DFT results

[r2SCAN meta-GGA] HgMg3S6Zn2 [Cm]: a-axis lattice constant = 14.75 Å, unit-cell parameter b = 3.965 Å, c-axis lattice parameter = 9.404 Å
[r2SCAN meta-GGA] SiO2 [I-42d], Pt substituting for Si, 1 in 16: a-axis lattice constant = 5.041 Å, c-axis lattice parameter = 7.023 Å, ⟨d⟩ from the doped site to its 4 NNs = 1.921 Å, volumetric strain based on volume per atom = -0.336 %